bare Mo(110), surface Mo atom (bonded to 2 H and 10 Mo; level with the adsorbate-free surface's top heavy atom) beside the adsorbed product of the step H2 → H* + H* (H2 dissociates at a bond to H), coverage 0.89 per nm² by RPBE ΔSCF on r2SCAN+rVV10 geometries (remark: the product may have lower forms) => Mo 3d5/2 binding energy (referenced to the Fermi level, calibrated to one measured line) 227.79 eV, Mo 3d5/2 relative binding energy (substrate line set to zero) -0.11 eV